Calculated properties

Task: estimate the HSE06 result for an O-vacancy defect near the HfO₂(100) (orthorhombic)/SiO₂ (amorphous) interface (2.1 Å into the amorphous SiO2 from interface 2, at a site bonded to 2 Si, Fermi level at the VBM of orthorhombic HfO2, against O2 molecules) (remark: one site in one model; not checked against measurements).
Answer: E_form(q = +1) 4.56 eV and E_form(q = 0) 5.13 eV

Q: What does HISS give for a C vacancy near the SiO₂/4H-SiC(11̄00) interface (3.7 Å into the 4H-SiC from interface 1, at a site bonded to 4 Si, Fermi level at the VBM of 4H-SiC, against graphite) (remark: one site in one model; not checked against measurements)?
A: The E_form(q = +2) is 1.56 eV, the E_form(q = +1) is 3.24 eV, the E_form(q = 0) is 5.27 eV, the E_form(q = -1) is 8.43 eV and the E_form(q = -2) is 11.63 eV.

Task: estimate the RPBE//rev-vdW-DF2 result for CF2C(O)O adsorbed on Ir(111) precovered with 7.8 F per nm² (1.03 nm² cell) (remark: the same calculation in rev-vdW-DF2 missed its lab check on clean surfaces).
Answer: energy of formation from H₂O(g), CH₄(g), HF(g) and H₂(g) 6.00 eV and coverage-induced change in adsorption energy from the clean surface (positive if weaker) 0.30 eV

Q: What does r²SCAN+rVV10 give for V_O near the a-SiO₂/1L-MoS₂ interface (SiO₂ (amorphous), 7.5 Å in from interface 1, site with silicon coordination 2, μe at the valence band top of MoS₂ (monolayer), energy referred to O₂ molecules) (remark: one site in one model; not checked against measurements)?
A: The E_form(q = +1) is 7.51 eV and the E_form(q = 0) is 5.89 eV.

Q: What does rev-vdW-DF2 give for adsorbed CH₂ on Ru(0001) with preadsorbed C₂H₅ at 5.9 per nm² (slab cell with a surface area of 1.02 nm²) (remark: this method missed its lab check on clean surfaces; the layer rearranges into a higher form than its reference, and a lower one may exist)?
A: The formation energy (reference species: CH₄(g), H₂(g)) is 0.92 eV and the coverage-induced change in adsorption energy from the clean surface (positive if weaker) is 0.52 eV.

Task: estimate the r2SCAN result for V_N defect in the interface region of Si₃N₄ on GaN(11̄00) (site with bonds to 3 Si in the amorphous Si₃N₄ layer, 5.2 Å from interface 2, EF at the top of the GaN valence band, with respect to N₂ molecules) (remark: one site in one model; not checked against measurements).
Answer: E_form(q = +1) -0.37 eV, E_form(q = 0) 3.09 eV and E_form(q = -1) 6.47 eV

Q: What does optB88-vdW//rev-vdW-DF2 give for adsorbed CHOH on Mo(110) with preadsorbed N(CH₃)₂ at 4.5 per nm² (slab cell with a surface area of 1.12 nm²) (remark: the same calculation in rev-vdW-DF2 missed its lab check on clean surfaces)?
A: The formation energy w.r.t. CH₄(g) + H₂O(g) + H₂(g) is 1.22 eV.

Task: estimate the HSE06 result for near-interface O interstitial in GeO₂/Ge(001) (0.6 Å deep into amorphous GeO₂ (interface 1), Q = 0 bonded to 2 Ge, Q = -2 bonded to 2 Ge, Fermi level at the Ge valence band maximum, with respect to O₂ molecules) (remark: one site in one model; not checked against measurements).
Answer: E_form(q = -2) -0.14 eV

Task: estimate the RPBE//rev-vdW-DF2 result for HCOO adsorbed on Rh(111) precovered with 1.3 acac per nm² (1.57 nm² cell, acac: acetylacetonate) (remark: the same calculation in rev-vdW-DF2 missed its lab check on clean surfaces).
Answer: formation energy w.r.t. H₂O(g) + CH₄(g) + H₂(g) 2.09 eV

Task: estimate the r2SCAN result for V_O defect in the interface region of HfO₂ on GaN(0001) (3.0 Å into amorphous HfO₂ from interface 1 (Ga face, (0001), of GaN), site bonded to 3 Hf, EF at the GaN VBM, relative to O₂ molecules) (remark: one site in one model; the defect moves or rebonds away from this site; a lower structure may be missing; not checked against measurements).
Answer: E_form(q = +2) -0.60 eV

Task: estimate the rev-vdW-DF2 result for ring fragment cyclo[C(CH)CCHCHCH] adsorbed on the Al-terminated Ni₂Al₃(101̄1) facet (remark: this method missed its lab check).
Answer: formation energy (reference species: CH₄(g), H₂(g)) 6.20 eV

Task: estimate the optB88-vdW//rev-vdW-DF2 result for Al(CH3)2 adsorbed on Al/Ir-terminated IrAl(110) precovered with 2.9 PF3 per nm² (1.02 nm² cell) (remark: the same calculation in rev-vdW-DF2 missed its lab check on clean surfaces; a bond is so stretched that an adsorbate may be little more than its pieces).
Answer: formation energy with Al(s), CH₄(g) and H₂(g) as reference states -0.53 eV and coverage-induced change in adsorption energy from the clean surface (positive if weaker) 0.00 eV

Q: What does DD-PBE0 give for low-density amorphous InGaZnO₄ (5.24 g/cm³) with one O atom replaced by F (on a fourfold O site with Zn (1.99, 2.00 Å) and In (2.05, 2.16 Å) neighbors in the pristine host, Fermi energy at the conduction band edge, with respect to ½F₂ and ½O₂) (remark: a learned potential made the glass; not checked against measurements; one site in one model; includes a lasting rearrangement of the glass)?
A: The E_form, charge state +1 is -0.46 eV.

Q: What does r2SCAN give for a germanium vacancy (V_Ge) near the interface of SiO₂ with (001)-oriented Si₀.₇₅Ge₀.₂₅ biaxially strained to match silicon (interface 2, 4.7 Å on the Si₀.₇₅Ge₀.₂₅ side, 1 Ge + 3 Si coordination at the site, EF = EV of Si₀.₇₅Ge₀.₂₅, vs. Ge) (remark: one site in one model; the defect moves or rebonds away from this site; not converged with the cell's size; not checked against measurements)?
A: The E_form(q = -1) is 3.56 eV.

Task: estimate the optB88-vdW//rev-vdW-DF2 result for CCHCHCCO* on Pt(111) (remark: the same calculation in rev-vdW-DF2 missed its lab check).
Answer: formation energy w.r.t. CH₄(g) + H₂O(g) + H₂(g) 6.00 eV

Q: What does r²SCAN+rVV10//rev-vdW-DF2 give for SiHCl₂(ads) on (Ni,Si)-terminated NiSi(111) with preadsorbed Ni (7.8 nm⁻²) (slab cell with a surface area of 1.16 nm²) (remark: the same calculation in rev-vdW-DF2 missed its lab check on clean surfaces; an adsorbed state may be short-lived)?
A: The formation energy w.r.t. HCl(g) + SiH₄(g) + H₂(g) is -3.79 eV and the coverage-induced change in adsorption energy from the clean surface (positive if weaker) is -0.98 eV.

Task: estimate the r2SCAN result for Al₂O₃/Si(001) interface with a nearby oxygen vacancy (2.3 Å into the amorphous Al2O3 from interface 2, the lower (001) face of Si against Al2O3, at a site bonded to 3 Al, Fermi level at the VBM of Si, against O2 molecules) (remark: one site in one model; not converged with the cell's size; a lower structure may be missing; not checked against measurements).
Answer: E_form(q = +2) 4.66 eV

Task: estimate the HISS result for an O vacancy near the interface of amorphous Al2O3 on β-Ga2O3(-201) (3.3 Å into the β-Ga2O3 from interface 1, at a site bonded to 3 Ga, Fermi level at the VBM of β-Ga2O3, against O2 molecules) (remark: one site in one model; not checked against measurements).
Answer: E_form(q = +2) -2.38 eV, E_form(q = +1) 1.53 eV and E_form(q = 0) 5.13 eV

Task: estimate the HSE06 result for H_i near the interface of In₀.₅Ga₀.₅P grown pseudomorphically on GaAs(001) (4.2 Å into the GaAs from interface 1, bonded to 1 As + 1 Ga at charge +1, bonded to 1 Ga at charge -1, Fermi level at the VBM of GaAs, against H2 molecules) (remark: one site in one model; its depth differs with its charge; not checked against measurements).
Answer: E_form(q = -1) 2.43 eV

Task: estimate the optB88-vdW//rev-vdW-DF2 result for cyclo[C(CH2CH3)(SiCl2)CHCHCHCH] adsorbed on Co/Si-terminated CoSi2(110) (remark: the same calculation in rev-vdW-DF2 missed its lab check).
Answer: energy of formation from CH₄(g), SiH₄(g), HCl(g) and H₂(g) 3.62 eV

Q: What does r2SCAN give for interstitial O near the interface of amorphous Al2O3 on amorphous SiO2 (2.6 Å into the amorphous Al2O3 from interface 1, bonded to 1 Al + 1 Si at charge +1, bonded to 1 Al + 1 Si at charge -2, Fermi level at the VBM of amorphous Al2O3, against O2 molecules) (remark: one site in one model; includes a wider rearrangement of the stack; the defect moves or rebonds away from this site; not converged with the cell's size; an unsure charge correction; its depth differs with its charge; not checked against measurements)?
A: The E_form(q = -2) is 1.66 eV.

Q: What does HSE06 give for V_O near the a-La₂O₃/a-HfO₂ interface (d = 5.7 Å into a-La₂O₃ from interface 1, 4 La nearest neighbors, EF − EV(a-La₂O₃) = 0, O₂-molecule chemical potential) (remark: one site in one model; includes a wider rearrangement of the stack; not converged with the cell's size; not checked against measurements)?
A: The E_form(q = -2) is 14.71 eV.

Q: What does HISS give for oxygen vacancy in amorphous In–Sb–O (In:Sb = 5:1) (average over sites, Fermi energy at the conduction band bottom, with respect to ½O₂) (remark: a learned potential made the glass; not checked against measurements)?
A: The E_form, charge state +2 is 3.43 eV.

Task: estimate the HSE06 result for Si on Hf's site near the interface of amorphous HfO2 on amorphous In3GaZn2O8 (0.2 Å into the amorphous In3GaZn2O8 from interface 1, at a site bonded to 6 O, Fermi level at the VBM of amorphous In3GaZn2O8, against Si and hcp Hf) (remark: one site in one model; includes a wider rearrangement of the stack; a hybrid's energy for a metal is a doubtful reference; not checked against measurements).
Answer: E_form(q = 0) 2.62 eV